Hf2Co3Ni4 (C2/m, No. 12), temperature: 1600 / PET-OMat / difference between the largest and the smallest expansion along the cell's axes, from 300 K to 1600 K, in dynamics under a universal potential: 14.9 10⁻⁶/K
Cd2OTe (I-42d, No. 122), start: HSE06 / GW (G0W0 from HSE06) / calculated band gap: 0.79 eV
monoclinic Sr2SiO4, neutral silicon monovacancy, silicon-rich environment / r2SCAN / formation energy: 12.38 eV
BaSrV4N8 (P-31m) / r2SCAN (on a learned potential's structures, which DFT didn't relax again where its forces were small, with any size correction from that potential's own relaxations) / migration barrier for interstitial Cu along the easiest path: 0.604 eV